- triclinic In2Si2S3O3 (space group P1), +2% uniaxial strain along [001], other dimensions held: B3PW91 computed minimum direct band gap 3.260 eV
- orthorhombic GaAlPSb (space group Pmm2): B3LYP computed minimum direct band gap 1.437 eV
- tetragonal BaSrTe2 (space group P4/mmm), +1% uniaxial strain along [001]: DFT (PBEsol) computed minimum direct band gap 1.462 eV
- rhombohedral In3Al4P7 (space group R3m): HISS computed minimum direct band gap 3.049 eV